Simulation summary

formula	symmetry	method	cell volume per atom [Å^3/atom]
Sn2Rh3Zr2	R3m, No. 160	r²SCAN	18.7
TiLiO2	Fddd, No. 70	r²SCAN+U	9.1
PuCe2S6	Immm, No. 71	r²SCAN	23.2
calcium thiosilicate (Ca2SiS4)	P2_1/m, No. 11	r²SCAN	22.3